NiAu3 in P4/mmm was studied in PBEsol (remark: without LO-TO splitting), where its maximum zone-center phonon frequency (no LO-TO splitting) equals 218 cm-1. ilmenite-type NiMnO3 in R-3, rhombohedral was studied in PBEsol (remark: without LO-TO splitting), where its maximum zone-center phonon frequency (no LO-TO splitting) equals 638 cm-1.